First-principles data

Compound; Symmetry; Case; Theory; Remark; Result
dangling bond on an In atom bonded to two P and one O, close to the interface of In-terminated InP(001) with Al₂O₃; -; 0.4 Å into the InP from interface 2, the lower cation-terminated (001) face of InP against Al2O3, total charge 0, reaction: In• + HCl → In-Cl + H; HISS; "one path at one site in one model; the dangling bond's spin starts on another atom; the released atom ends up bonded, not free; may include a change elsewhere in the stack; not checked against measurements"; "forward barrier 0.26 eV; reverse barrier 1.73 eV; reaction energy (final less initial state) -1.47 eV"
amorphous InGaZnO4 of low density (5.24 g/cm³); -; "In atom (neighbours O at 2.08, 2.08, 2.17, 2.21, 2.22 and 2.48 Å; nearest metal Ga at 3.02 Å; 3.45 Å from the defect) at an O vacancy holding one H (charge 0; as H on metal; the missing O was bonded to 2 In and 1 Ga; nearest metals Ga at 2.0 Å, In at 2.3 Å, In at 2.9 Å, Ga at 3.0 Å and In at 3.5 Å)"; DFT (r2SCAN); "not checked against measurements; a learned potential made the glass; it may ionize in a larger cell; this method's Ga and In couplings were 30 to 70% too small in two measured radicals; the isotropic part lacks core polarization; this form is never the stable one in HSE06"; "isotropic ¹¹⁵In hyperfine coupling 219 MHz; principal ¹¹⁵In hyperfine value (smallest in size) 216 MHz; principal ¹¹⁵In hyperfine value (middle in size) 216 MHz; principal ¹¹⁵In hyperfine value (largest in size) 223 MHz"
one S atom on free-standing monolayer 1H-MoS2 with O in place of one S of the upper face; -; -; HSE06-D3(BJ) on r2SCAN+rVV10 geometries; "r2SCAN+rVV10 missed the one such barrier measured; bonds of the sheet break open; the guest pulls one of the sheet's atoms from its place; changing places with one of the sheet's atoms may be far easier; partly strain, at r2SCAN+rVV10's lattice constant"; "energy relative to the free atom (at the transition state for passing through) 3.21 eV; energy relative to an adatom on the pristine sheet (at the transition state for passing through) 5.29 eV"
Si(100)-2×1 with the dangling bond of every dimer atom saturated by one Cl; -; "etch step (*O)2(*SiCl)SiCl + Cl2(g) → (*O)2SiCl2 + *SiCl2 (Cl2 breaking the Si-Si dimer bond; O inserted in two of its back bonds), 1.18 nm² slab model"; HSE06-D3(BJ)//r2SCAN+rVV10 with a ωB97M-V cluster correction; "r2SCAN+rVV10 missed its lab check on barriers; a lower path may exist"; "activation barrier (from the adsorbed state) 1.21 eV; transition-state energy (relative to the separated reactants) 1.04 eV; reverse barrier 4.04 eV; overall barrier (largest rise from any state to a later one) 1.21 eV"
O vacancy defect near the polar-face SiO₂/4H-SiC interface, model no. 3; -; 0.8 Å deep in amorphous SiO₂ measured from interface 1, SiO₂ on the (0001) Si face of 4H-SiC, site bonded to 2 Si atoms; hybrid DFT (HSE06); "one site in one model; this method missed its lab check"; isotropic Si-29 hyperfine coupling of the atom with the most spin (charge state +1) -1228.5 MHz
4H-silicon carbide; #186; F–Ga defect pair (FC–GaSi), 4H polytype, charge +1, spin 1/2, on the hexagonal site of Si and the quasi-cubic site of C, about C1 symmetry, nucleus: Ga with 3 C at 1.94 to 1.95 Å, part of the defect, 3.44 Å from the atom with the most spin; PBEsol on HSE06 geometries; "this charge is never the stable one; the isotropic part lacks core polarization"; "isotropic ⁶⁹Ga hyperfine coupling a 57.0 MHz; axial ⁶⁹Ga hyperfine coupling b (A∥ = a + 2b) 22.0 MHz"
GaN(0001̄) with co-adsorbed H on surrounding sites; -; reaction SiH3* + H* → SiH4(g) (recombinative desorption) at two neighbouring top atoms (N-SiH3 and N-H), H coverage of 3/4 monolayer, surface supercell of 1.05 nm²; r2SCAN+rVV10; not checked against measurements; reaction energy (to the separated products) 5.23 eV
hexagonal niobium diboride (NbB₂); #191; F diffusing interstitially, slowest direction, parallel to [001]; r2SCAN+rVV10 + harmonic transition-state theory on rescaled r2SCAN geometries and vibrations; "not checked against measurements; the real crystal is probably full of vacancies, unlike this ideal one; most of the impurity would be trapped at vacancies, so a measured diffusivity would be lower"; "log10 of the diffusivity in m²/s (100 °C) -19.5; log10 of the diffusivity in m²/s (400 °C) -13.3; log10 of the diffusivity in m²/s (800 °C) -10.5; activation energy of diffusion (Arrhenius slope at 400 °C) 1.02 eV; log10 of the diffusion prefactor D0 in m²/s (400 °C) -5.7"
nitrogen vacancy near the HfO₂/GaN(0001) interface; -; 4.1 Å into the GaN from interface 1, the Ga face, (0001), of GaN against HfO2, total charge +2, reaction: H in the N vacancy → the vacancy + H on a nearby anion; HISS; "one path at one site in one model; not checked against measurements"; "forward barrier 2.64 eV; reverse barrier 1.43 eV; reaction energy (final less initial state) 1.20 eV"
aluminum nitride (AlN); -; Be–vacancy defect pair (BeAl–VN), charge +1, spin 1/2, about Cs symmetry, nucleus: N with 4 Al at 1.84 to 1.91 Å, 1.84 Å from the atom with the most spin, mean of 2 alike; hybrid DFT (HSE06); -; net p spin on the atom (in its PAW sphere) 0.019 electrons
pristine Au(111); -; ordered monolayer of the phosphonic acid C12H24F3O3P (R-PO(OH)2 → RPO3H* + ½ H2, R = 12,12,12-trifluorododecyl), Γ = 4.58 molecules nm⁻², 1/cell; optB88-vdW on rev-vdW-DF2 geometries; "not checked against measurements; without the herringbone reconstruction"; reaction energy per molecule (from the uncoated surface and the gas, negative if favourable) -2.00 eV
amorphous Ga-Zn oxide (Ga:Zn = 1:2); -; "Zn atom (bonded to 4 O; 3.96 Å from the defect) at an O vacancy with one H 4.0 Å away (charge -1; as H on metal; the missing O was bonded to 1 Ga and 2 Zn; the metals nearest to the vacant site are Zn at 1.4 Å, Zn at 1.7 Å, Ga at 2.1 Å, Ga at 3.1 Å and Zn at 3.2 Å)"; DFT (r2SCAN); "not checked against measurements; a learned potential made the glass; metals trap two of the electrons, and in HSE06 such forms are almost never as stable as charge +1; without the cell's charged background, about 0.2 eV higher per unit of positive charge; with the core hole its sign may differ"; "initial-state Zn 1s binding-energy shift (relative to its element's mean in the defect-free film) -0.74 eV; initial-state Zn 1s binding-energy shift (relative to the same atom without the defect) 0.04 eV"
Si dangling bond (backed by three Si) with added OH near the interface of SiO2 on Si0.75Ge0.25(001) strained to Si; -; d_int = 0.8 Å (in Si₀.₇₅Ge₀.₂₅, from interface #2); HISS; "one site in one model; the site was built around H, so may be tight; a lower structure may be missing; its depth differs with its charge; not checked against measurements"; "binding energy (positive if bound) relative to a free OH radical (charge 0 before and after) 4.51 eV; binding energy (positive if bound) relative to a free OH radical (Fermi level at the VBM of Si0.75Ge0.25) 4.51 eV; binding energy (positive if bound) relative to a free OH radical (Fermi level at mid-gap of Si0.75Ge0.25) 4.51 eV; binding energy (positive if bound) relative to a free OH radical (Fermi level at the CBM of Si0.75Ge0.25) 4.34 eV"
amorphous In-Zn oxide (In:Zn = 1:3); -; O atom (neighbours Zn at 1.92 Å (which has 4 O), Zn at 1.94 Å (4 O), Zn at 1.96 Å (4 O), Zn at 2.25 Å (5 O)), defect-free, quenched sample 5, rearranged to a lower form, 1 eV broadening, energy scale calibrated to ZnO's measured peak; LAK with a full core hole on r2SCAN geometries; "such values missed their lab check; a learned potential made the glass"; "onset of the O K-edge absorption (where the cross-section reaches 0.25 Mb) 531.80 eV; centroid of the O K-edge absorption (over 528 to 548 eV) 538.67 eV; peak energy of the O K-edge absorption (1st of 3 peaks) 534.4 eV; peak energy of the O K-edge absorption (2nd of 3 peaks) 541.9 eV; peak energy of the O K-edge absorption (3rd of 3 peaks) 546.9 eV"
rock salt ZnO with Se on 8.33% of the anion sites; -; Zn₄₈O₄₄Se₄ cell at its equilibrium lattice parameters; DFT-PBEsol; the same calculation in HSE06 missed its lab check; computed band gap (counting any defect levels) 0.6 eV
tungsten (W); #229; ordered alloy formed by replacing 1 out of every 16 W atoms with Bi, charge-neutral W₁₅Bi cell with Pm-3m symmetry, uniaxial tensile loading along [100], all other stress components relaxed to zero; DFT (r2SCAN); -; "true tensile stress (at 15% tensile strain) 23.2 GPa; true tensile stress (at 17.5% tensile strain) 23.0 GPa; true tensile stress (at 20% tensile strain) 20.4 GPa"